[TASK] •Si≡C3 defect near the SiO2/4H-SiC(11-20) interface, depth 0.8 Å in 4H-SiC, interface 2 (remark: one site in one model; shallow levels aren't counted): thermodynamically stable charge state with EF at the 4H-SiC valence band maximum = 1 e, stable charge state at the CBM of 4H-SiC = -1 e